Calculated properties

## C5H9NO2PbS (P21)
r2SCAN+rVV10 results
conduction-band effective mass at 3° from the a axis: 0.92 m_e
effective mass of electrons along the crystallographic b axis: 1.7 m_e
electron effective mass at 3° from the normal to the ab plane: 7.6 m_e

## K2Na2O13Sm4Ta2 (C2/c)
r2SCAN results
electron effective mass at 16° from the normal to the ab plane: 0.57 m_e
effective mass of electrons along the crystallographic b axis: 0.62 m_e
conduction-band effective mass at 16° from the a axis: 0.99 m_e